compound	space group	system	theory	remark	result
a-InGaZnO (In:Ga:Zn = 3:1:2)	-	O vacancy (charge +1; the missing O was bonded to 1 In, 1 Ga and 2 Zn; nearest metals Ga at 1.9 Å, Zn at 2.0 Å, Zn at 2.4 Å, In at 2.6 Å and In at 3.4 Å)	HSE06	not checked against measurements; a learned potential made the glass	energy measured from the midpoint of the two neighbouring charge states' energies (never thermodynamically stable if positive) 0.71 eV
α-cristobalite SiO2(101) with 4.9 single silanols per nm²	-	reaction O-Hf(NEtMe)3* → O-HfH(NEtMe)2* + MeN=CHMe (β-hydride elimination; following O-H* + Hf(NEtMe)4 → O-Hf(NEtMe)3* + HNEtMe; the grafted Hf is bonded to one O and one OH of the surface), 1.63 nm² cell	rev-vdW-DF2//r2SCAN+rVV10	not checked against measurements; the saddle may be that of another motion	E$_{act}$ 1.59 eV; ΔE‡_rev (adsorbed products) 0.44 eV; max(E$_{j}$ − E$_{i}$) over all states i and later states j of the reaction path, including the desorbed state 2.09 eV
amorphous Si$_{3}$N$_{4}$ with 4.3 NH$_{2}$/nm² and 4.3 NH/nm² vs amorphous SiO$_{2}$ with 4.1 OH/nm²	-	initial uptake of (1,3-cyclohexadiene)(p-cymene)ruthenium with no inhibitor, precursor at 10 Pa	transition-state theory on rev-vdW-DF2//r2SCAN+rVV10 (no better than guessing on published processes)	this method missed its lab check on sticking probabilities; first steps on ideal surfaces, not a film's selectivity; one patch of a glass that a learned potential made; the limits are for a further step that takes 1 s or no time; the slab has a lower form; this approach missed its lab check on selectivity; uptake on Si3N4 may be too low; uptake on SiO2 may be too low	lower bound on log₁₀(r_Si$_{3}$N$_{4}$/r_SiO$_{2}$) at 150 °C -15.7; lower bound on log₁₀(r_Si$_{3}$N$_{4}$/r_SiO$_{2}$) at 250 °C -15.0; lower bound on log₁₀(r_Si$_{3}$N$_{4}$/r_SiO$_{2}$) at 350 °C -14.5; upper bound on log10(r_Si$_{3}$N$_{4}$/r_SiO$_{2}$) at 150 °C -3.1; upper bound on log10(r_Si$_{3}$N$_{4}$/r_SiO$_{2}$) at 250 °C 0.5; upper bound on log10(r_Si$_{3}$N$_{4}$/r_SiO$_{2}$) at 350 °C 2.1
bixbyite In2O3	Ia-3	vanadium (V, which isn't a vacancy) on In's site, on the In site with 6 O neighbours at a mean 2.19 Å, net spin 1 μB at charge +1 and 2 μB at charge 0	DD-r2SCAN	the carrier changes its orbital on the way; the host also self-traps holes; from an extrapolated curve; such barriers missed their lab check, and real ones can be far lower	classical hole capture barrier at charge 0 from the configuration coordinate diagram 0.40 eV